{"compound": "YAgAuIn", "space_group": "I-4m2", "method": "HSE06", "calculated band gap E_g [eV]": 0.00}
{"compound": "Pd2InAl", "space_group": "Fm-3m", "method": "r2SCAN", "density of states N(E) averaged over approximately E_F ± 0.2 eV [states/eV per atom]": 0.296, "free-carrier plasma energy averaged over all directions [eV]": 8.237, "direction-averaged ρλ [10⁻¹⁶ Ω m²]": 8.572, "total energy with respect to the P4/mmm structure [meV per atom]": 65.90}
{"compound": "RbSrSbCl6", "space_group": "P312", "method": "MS-B86bl", "calculated direct band gap [eV]": 3.840}
{"compound": "AgAl5", "space_group": "P1", "method": "MACE-MPA-0 (machine-learned potential)", "bulk modulus [GPa]": 75}
{"compound": "LaRhGa3", "space_group": "I4mm", "method": "r2SCAN", "remark": "without LO-TO splitting", "ω_max(Γ) [cm^-1]": 231}
{"compound": "In3Se2S2", "space_group": "C2/m", "system": "-1.5% biaxial strain in the (001) plane", "method": "PBEsol", "remark": "without LO-TO splitting", "ω_max(Γ) [cm^-1]": 233}
{"compound": "Ta2Ti5", "space_group": "I4/mmm", "method": "PET-OMAD-S (machine-learned potential)", "min. optical phonon freq. at Γ (imag. as negative) [cm^-1]": 62.21}
{"compound": "ordered Cd0.5Mg0.5S", "space_group": "Pmn21", "method": "r2SCAN", "static dielectric constant": 7.5}
{"compound": "CsRbSn2O3", "space_group": "R-3m", "system": "-2.4% biaxial strain in the (10-10) plane, other dimensions held", "method": "PBEsol", "min. optical phonon freq. at Γ (imag. as negative) [cm^-1]": 42.46}
{"compound": "ordered Hf0.75Ti0.25Ir", "space_group": "Imm2", "method": "r2SCAN", "remark": "without LO-TO splitting", "ω_max(Γ) [cm^-1]": 242}
{"compound": "Cd3BAsO3", "space_group": "P63/mmc", "method": "r2SCAN", "density [g/cm³]": 6.462, "average nearest-neighbor distance [Å]": 1.925, "unit cell dimension a [Å]": 5.024, "lattice parameter c [Å]": 11.08, "mean first-shell distance at the Cd site [Å]": 2.421}
{"compound": "PdB", "space_group": "Cmcm", "method": "PET-OMat-S (machine-learned potential)", "remark": "doubtful: it relaxed to a cell whose proportions differ from the given one's by over 8%", "cell volume per atom [Å^3/atom]": 10.8}
{"compound": "Ba2RuZnO6", "space_group": "Fm-3m", "system": "-2% uniaxial strain along [111]", "method": "PBEsol", "remark": "not the ground state", "min. optical phonon freq. at Γ (imag. as negative) [cm^-1]": 104.1}
{"compound": "CuZnIn", "space_group": "F-43m", "method": "SG4", "remark": "without LO-TO splitting", "ω_max(Γ) [cm^-1]": 190}
{"compound": "Mg2NbZn3", "space_group": "P4/mmm", "method": "r2SCAN", "formation energy [eV atom⁻¹]": -0.06}
{"compound": "B19 TiAu", "system": "-2% biaxial strain in the (100) plane", "method": "r2SCAN", "net magnetic moment μ [μB/atom]": 0.55}